First-principles data

| Crystal | Symmetry | Case | Functional | Remark | ΔEf [eV atom⁻¹] | measured |
|---|---|---|---|---|---|---|
| Ag3 Cu3 Ga1 Sb1 | No. 160 | - | PBEsol | - | 0.13 | - |
| KLaZr2O6 | Pmm2 | - | SevenNet-l3i5 (machine-learned potential) | - | -3.14 | - |
| h-MgO | No. 194 | - | LDA | - | -2.98 | MgO (Fm-3m): formation enthalpy -601.7 kJ/mol, or -3.1181 eV/atom (298 K, coarse-crystalline) |
| N3 Nb1 Zr2 | No. 71 | - | PET-OMat-S (machine-learned potential) | - | -1.53 | - |
| VPd3 | Pm-3m | - | SCAN | - | -0.28 | - |
| ordered InAs0.5Sb0.5 | No. 156 | - | PBEsol | - | -0.10 | - |
| ordered Sn0.25Ge0.75 | No. 156 | - | SCAN | doubtful: it includes the strain energy of another functional's geometry | 0.09 | - |
| spinel Y2MgSe4 | - | - | revPBE | doubtful: it includes the strain energy of another functional's geometry | -1.69 | - |
| Ge2 Hf1 Pt1 | No. 31 | - | PBE | - | -0.50 | - |
| CaCuP | P63/mmc | - | PET-OMat-S (machine-learned potential) | - | -0.88 | - |
| B1 In1 P2 | No. 187 | - | rVV10 | - | 0.95 | - |
| ordered Bi2Se1.5S1.5 | - | two-dimensional crystal | PBEsol | - | -0.22 | - |
| Ge2Ga2Te5 | P-3m1 | - | LDA | - | -0.14 | - |
| In4AlP5 | R3m | - | SevenNet-0+D3(BJ) (machine-learned potential) | - | -0.24 | - |
| Co1 Cu1 Ni1 | No. 156 | - | LDA | - | 0.05 | - |
| N5 Sc3 Y2 | No. 139 | - | MACE-MPA-0 (machine-learned potential) | - | -1.81 | - |